{"compound": "rhombohedral ordered AlP0.5Sb0.375As0.125", "space_group": "#160", "system": "-1.5% (0001) biaxial strain", "method": "GGA-PBEsol", "hole eff. mass (directional harmonic avg.) [m0]": 0.233, "strain energy [meV per atom]": 5.143, "average in-plane stress (σxx + σyy)/2 (tensile > 0) [GPa]": -2.312}
{"compound": "tetragonal CoMnPd", "space_group": "#107", "method": "GGA-PBEsol", "formation energy per atom [eV per atom]": 0.08}